Calculated properties

Compound & Symmetry & Case & Method & Result & experiment \\
\hline
ScLuCs$_{2}$Se$_{4}$ & R$\bar{3}$m, No. 166 & - & DFT-HSE06 & calculated smallest direct gap 3.142 eV; shear modulus (Hill average) 24.40 GPa; Young's modulus (Hill average) 60.69 GPa; elastic constant C11 72.69 GPa; elastic constant C12 20.78 GPa; elastic constant C13 21.69 GPa & - \\
GaAl4P5 & I-4m2 & - & DFT-r2SCAN & volume 20 Å³/atom & - \\
Si$_{5}$Sn & Cmmm, No. 65 & - & DFT-PBEsol & volume 17 Å³/atom & - \\
CuInSn2O6 & R3 & -2% uniaxial strain along [11-20] & vdW-DF-cx & volume 13 Å³/atom & - \\
PbCaBa & Pnma, No. 62 & under 4 GPa pressure & ωB97X & calculated band gap 3.8 eV & - \\
Nb2Mo2CN3 & P3m1 & - & revTPSS & density of states within about 0.2 eV of the Fermi level 0.373 states/eV per atom & - \\
La$_{3}$MgN & Pmmm, No. 47 & -3% equibiaxial strain in (010) & v2-sregTM & calculated band gap 0.0 eV & - \\
ZrAl$_{2}$O$_{5}$ & Cmcm, No. 63 & - & DFT-HSE06 & calculated band gap 6.5 eV & - \\
Al$_{3}$Ni$_{2}$ & I4/mmm, No. 139 & - & r2SCAN+rVV10 & formation energy -0.5 eV/atom & Al3Ni2 (hexagonal, P-3m1): formation enthalpy -282.4 kJ/mol (298 K) \\
Na$_{4}$TlCl$_{5}$ & Immm, No. 71 & - & DFT-HSE06 & calculated band gap 4.0 eV & - \\
YTeF & P6$_{3}$/mmc, No. 194 & - & DFT (LDA) & volume 23 Å³/atom & - \\
CaC$_{4}$O$_{4}$ & I4$_{1}$/amd, No. 141 & +1.6% uniaxial strain parallel to [100] & DFT-HSE06 & calculated smallest direct gap 5.590 eV; energy relative to the unstrained cell 0.828 meV/atom; uniaxial stress, positive in tension 1.446 GPa & - \\